Simulation summary

- the aqueous cleavage of the Si-Br bond of Si(SiH3)3-Br (a cluster model of silicon after a halogen's etch) by HF, 1 further explicit water, etchant at 1 mol/L, associative path: PBE0-D3(BJ)/SMD//B3LYP-D4 (remark: this method missed its lab check) ΔG‡ at 25 °C (maximum rise in G from the reactants or any prior minimum) 42.3 kJ mol⁻¹, log10 k (Eyring, per bond, k in s⁻¹, 25 °C, 1 M etchant) 5.4
- CoSi2 (cobalt silicide) [Fm-3m], cleavage along a (111) plane doped with O at Si sites, C1 fluorite type, O density 2.05 nm⁻² (1/4 planar primitive cells), cell kept neutral, split between atomic planes 1.53 Å apart, Si as the outermost layer on each side: PBEsol on rescaled r2SCAN geometries (remark: not checked against measurements; may be of another magnetic state) segregation energy per O atom from the bulk to the relaxed fracture surface (negative for an embrittler) -1.64 eV, relaxed (W_sep − W_sep,pure)/W_sep,pure -15.7 %, relaxed work of separation W_sep (both surfaces combined) 2.89 J/m²
- the gas-phase protolysis Cu(hfac)(vtms) + HI → Cu(vtms)I + Hhfac, Hhfac: hexafluoroacetylacetone (enol), hfac: hexafluoroacetylacetonate, vtms: vinyltrimethylsilane, SiC5H12: ωB97M-V//ωB97X-D3(BJ) (remark: this method missed its lab check on transition metals' reaction enthalpies) enthalpy of reaction at 298 K -11.2 kJ mol⁻¹, reaction Gibbs free energy (T = 100 °C, p = 1 bar) -29.6 kJ mol⁻¹, reaction Gibbs free energy (T = 200 °C, p = 1 bar) -34.8 kJ mol⁻¹, reaction Gibbs free energy (T = 300 °C, p = 1 bar) -39.9 kJ mol⁻¹, reaction Gibbs free energy (T = 400 °C, p = 1 bar) -44.8 kJ mol⁻¹
- pristine (111) facet of Rh, ordered monolayer of the phosphonic acid C11H26NO3P (R-PO(OH)2 → RPO3H* + ½ H2, R = 11-aminoundecyl), areal density 3.22 nm⁻², 1-molecule supercell: optB88-vdW on rev-vdW-DF2 geometries (remark: not checked against measurements; noisy by about 0.05 eV) substrate workfunction (WF) before SAM deposition 5.47 eV
- reaction iPr-amd* → CH3CH(CH3)NC(CH3)NC(CH3)CH3* + H* on Al/Cu-terminated θ-CuAl2(101), iPr-amd: N,N'-diisopropylacetamidinate: harmonic transition-state theory on rev-vdW-DF2 (remark: this method missed its lab check on barriers; the barrier may be too low, as DFT didn't follow the whole path) log10 of the forward rate constant in s⁻¹ at 200 °C -0.4, log10 of the forward rate constant in s⁻¹ at 300 °C 1.8, log10 of the forward rate constant in s⁻¹ at 400 °C 3.5, 300 °C reverse rate constant per site at unit coverages, log10(k/s⁻¹) 4.1
- m-ZrO2, Al-on-Zr substitution next to a Ta-on-Zr substitution (Al_Zr–Ta_Zr), lowest-energy configuration for each charge state: r²SCAN (remark: not checked against measurements) relaxation volume in charge state 0 -8.4 Å3, slope of the defect formation energy versus biaxial strain in the (001) plane (tensile positive) for charge state 0 265 meV/%, strain coefficient of the formation energy for uniaxial stress along [100], tension positive, charge state q = 0 49 meV/%
- monoclinic (P21/c) Hf0.5Zr0.5O2 with Y on 12.5% of the cation sites and F on 6.25% of the anion sites, stress-free, one quasi-random Hf14Zr14Y4O60F4 cell: r2SCAN+rVV10 (remark: not checked against measurements) orientationally averaged ε_∞ 4.50
- P6₃mc phase of InN with 2.78% of its nitrogen atoms replaced by tellurium (8.9×10²⁰ cm⁻³), periodic dopants in charge state q = 0, undoped lattice parameters from r2SCAN, w/o SOC: LAK on r2SCAN geometries (remark: the same calculation in HSE06 missed its lab check) Drude effective mass in the c direction of the dopant-free host with the same number of electrons in rigid bands 0.391 m₀, optical effective mass normal to c of the undoped host at the same electron density in the rigid-band approximation 0.425 m₀
- amorphous indium zinc oxide with an atomic In:Zn ratio of 2:1, O atom (bonded to 3 In and 1 Zn at 2.08 to 2.27 Å), defect-free quenched configuration #5: r²SCAN (remark: such values missed their lab check; a learned potential made the glass) C_Q(¹⁷O) 1.81 MHz, asymmetry η_Q of the quadrupole coupling tensor 0.69
- decomposition of RhCl(CO)2* to RhCl(CO)* + CO* on CH3-covered Al/Rh-terminated RhAl(110) at 5.9 CH3/nm², slab area 1.01 × 10⁻¹⁴ cm² per cell: harmonic transition-state theory on optB88-vdW//rev-vdW-DF2 (remark: the same calculation in rev-vdW-DF2 missed its lab check on clean surfaces' barriers; any barrier to entering the layer is left out; may be too fast, as any rise to the separated fragments isn't counted) base-10 logarithm of the reaction probability per incident gas molecule at 300 °C, if not blocked by the layer 0.0
- amorphous gallium zinc oxide with an atomic Ga:Zn ratio of 2:1, O atom (bonded to 3 Ga; 2.57 Å from the defect) at interstitial H (charge -1; as H on metal; nearest metals Ga at 1.5 Å, Ga at 2.5 Å, Ga at 2.8 Å, Ga at 3.0 Å and Ga at 3.1 Å): HSE06 on r2SCAN geometries (remark: such values missed their lab check; a learned potential made the glass; usually not the lowest form at this charge) C_Q(¹⁷O) 5.75 MHz
- subsurface C interstitial in Mo(100), 1.3 C/nm², most stable site at depth ≤ 2.15 Å: BEEF-vdW on rescaled rev-vdW-DF2 geometries (remark: the same calculation in rev-vdW-DF2 missed its lab check on pure metals) energy change on absorbing C from CH4(g) and releasing 2 H2(g) (negative if energetically favourable) 1.64 eV, E − E(C on surface) 1.75 eV
- beta-Ga2O3, Sn-on-Ga substitution next to a Zn-on-Ga substitution (Sn_Ga–Zn_Ga), lowest-energy configuration for each charge state: DD-r2SCAN (remark: the supercell may bias an open shell's anisotropy; not checked against measurements) dE_f/dε_∥ ((001) biaxial strain, tension positive, charge state +1, E_F = E_VBM) -151 meV/%, slope of defect formation energy vs. tensile strain, uniaxial stress along [100], charge +1, Fermi level at the valence band edge -22 meV/%
- amorphous InGaZnO4 slab bearing 6.9 OH per square nanometer of surface, band of the bend of OH bonded to Ga and In (the lower in wavenumber of 2 such; one mode per cell) at the reacting site after the step O-H* + Si(OEt)4 → O-Si(OEt)3* + EtOH, computational cell 1.2 nm² in area: r2SCAN+rVV10 (remark: one small patch, and a learned potential made the glass; the product may have lower forms; less sure, as it couples to atoms that were held) contribution of the assigned motion to the band 75 %
- Zn4SeS3 [P-43m], Ni-on-Zn substitution (Ni_Zn), alloy with an ordered atomic arrangement: DD-RSH-CAM (remark: less sure for a partly filled d or f shell; a charge may not be stable; this method missed its lab check) acceptor level (0/−) above E_v 3.69 eV, acceptor level (0/−) below E_c 0.01 eV
- HfZrO4 [Pc], Al on Zr's site next to Ta on Hf's site, polar orthorhombic phase, Hf and Zr in alternate (001) planes, charge -1, spin 1/2, about C1 symmetry, nucleus: Zr with 7 O at 2.05 to 2.31 Å, 3.43 Å from the atom with the most spin: HSE06 (remark: hardly checked against measurements for such a metal; the isotropic part is numerically unsure by about 3 MHz; the isotropic part lacks core polarization) a_iso(⁹¹Zr) -3.40 MHz
- layered hexagonal (held flat) AlN with Ca on 16.7% of the cation sites and Si on 16.7% of the cation sites, clamped to the wurtzite phase's (0001) plane at +3% biaxial strain, one quasi-random Al32Ca8Si8N48 cell: LDA (remark: the same calculation in HSE06 missed its lab check) calculated bandgap energy (counting any defect levels) 2.51 eV
- gas-phase ion-pair formation e⁻ + TeMe(OtBu) → TeMe⁻ + OtBu⁺ (rearranged) + e⁻: CCSD(T)//ωB97X-D3(BJ) (remark: not checked against measurements) 0 K thermochemical threshold energy 6.55 eV
- Si, substitutional Pt next to substitutional S (Pt_Si–S_Si), lowest-energy configuration for each charge state: HSE06 (remark: the spin is unsure) P_min (q = 0), lowest principal value of the elastic dipole tensor P_ij (P > 0 for expansion) -5.9 eV, intermediate eigenvalue of the elastic dipole tensor in charge state 0 (positive for lattice expansion) -5.9 eV, largest principal value of the elastic dipole tensor in charge state 0 (positive for lattice expansion) 3.1 eV
- Si_Hf point defect close to the interface of amorphous HfO2 on amorphous InGa3Zn2O8, d = 0.8 Å from interface 2 into a-HfO2, local coordination 6 × O: HSE06 (remark: one site in one model) total spin magnetic moment (q = 0) 0.00 μ_B, shortest bond length of the Si atom, to O, charge state 0 1.727 Å, partial charge of the silicon atom from intrinsic atomic orbitals, charge state 0 1.64 e
- gaseous MoOS2, name: oxodisulfidomolybdenum: binary-encounter-Bethe (BEB) theory on G0W0 levels//ωB97X-D3(BJ) (remark: not checked against measurements) σ_ion (total, electron impact, 70 eV) 14.4 Å², σ_ion (total, electron impact, 100 eV) 13.7 Å², σ_ion (total, electron impact, 200 eV) 10.7 Å², σ_ion (total, electron impact, 500 eV) 6.19 Å², σ_ion (total, electron impact, 1000 eV) 3.73 Å²
- pristine (10-10) face of GaN, ordered monolayer of the carboxylic acid C12H24O3 (R-COOH → RCOO* + H*, R = 11-hydroxyundecyl, H* on a surface anion), areal density 3.04 nm⁻², 1-molecule supercell: optB88-vdW on rev-vdW-DF2 geometries (remark: this kind of calculation missed its lab check; such changes were mostly too negative) surface-dipole contribution to the work function change on coating (vacuum-level step, no band bending) -1.07 eV
- gas-phase formation of TiH4 and AlH2Cl from TiH3Cl and AlH3 via ligand exchange: CCSD(T)//ωB97X-D3(BJ) (remark: not checked against measurements) enthalpy of reaction at 298 K 58.5 kJ mol⁻¹
- gaseous W(CO)4(PMe3)⁻, anion of: tetracarbonyl(trimethylphosphine)tungsten: ωB97M-V//ωB97X-D3(BJ) multiplicity of the most stable spin state 2
- rhombohedral perovskite LaAlO3, Mg-on-Al substitution next to a Sr-on-La substitution (Mg_Al–Sr_La), lowest-energy configuration for each charge state: HSE06 (remark: rough, as the host's stress is far from linear; the pair may not be bound; it may have changed its form; not checked against measurements) E_form(ε_biax = -2%) − E_form(ε_biax = 0), (001) plane, q = -2, E_F = E_V 226 meV
- Si0.5Ge0.5(100), with OH on each dimer's Si and H on its Ge, on alternate sides of the row, surface O atom (bonded to Si, and to Al of the adsorbate; level with the adsorbate-free surface's top heavy atom) beside the adsorbed product of the step O-H* + AlMe3 → O-AlMe2* + CH4, coverage 0.82 per nm²: r2SCAN+rVV10 (remark: one random arrangement of the alloy; the product may have lower forms) r(O-Si) 1.62 Å, surface–adsorbate O–Al bond length 1.71 Å
- the aqueous cleavage of the Si-Si bond of Si(OH)3-SiF3 (a cluster model of silicon) by water, 3 further explicit waters, in pure water, associative path: ωB97M-V/SMD//B3LYP-D4 (remark: this method missed its lab check) electronic energy change from the isolated reactants to the product complex -160.1 kJ mol⁻¹
- HfSiO4 in the amorphous state, reaction Si-O + H2S → Si-SH + H-O of one molecule with one Si-O bond, at one typical 1.66 Å bond of the attacked SiO4 unit, leaving O shared by 1 Si and 2 Hf, its other bonds at 100° and 101° to this one: r2SCAN+rVV10 (remark: this method missed its lab check on reaction energies; a learned potential made the glass; other bonds change too; the search is unsure in glasses with a metal) ΔG_r (T = 25 °C, p_i = 1 bar for every gas) 2.05 eV, ΔG_r (T = 400 °C, p_i = 1 bar for every gas) 2.68 eV, ΔG_r (T = 900 °C, p_i = 1 bar for every gas) 3.48 eV
- Hf(NH3)Cl3(a) → Hf(NH2)Cl3(a) + H(a) on HfN(100)-Hf/N: rev-vdW-DF2 (remark: this method missed its lab check; the barrier may be too low, as DFT didn't follow the whole path) barrier height from the adsorbed reactant to the transition state 0.25 eV
- aqueous Si-Ge scission with HF as the etching species (Si(GeH3)F2-GeH3 cluster for SiGe), associative pathway, 3 additional explicit waters, etchant concentration 1 mol/L: ωB97M-V/C-PCM//B3LYP-D4 (remark: this method missed its lab check) G_rel of the product complex (25 °C, reference: infinitely separated reactants) -76.3 kJ mol⁻¹
- gaseous Si(tBu)Cl3, name: (tert-butyl)trichlorosilane: CCSD(T)//ωB97X-D3(BJ) AEA 0.15 eV
- AlN (aluminum nitride), Li-on-Al substitution next to a vacant N site (Li_Al–Va_N), charge -2, spin 1/2, about Cs symmetry, nucleus: Al with 3 N at 1.92 to 1.96 Å, 2.99 Å from the atom with the most spin, mean of 2 alike: DD-PBE0 on HSE06 geometries (remark: the sign means little, as η is near 1) ²⁷Al C_Q -4.87 MHz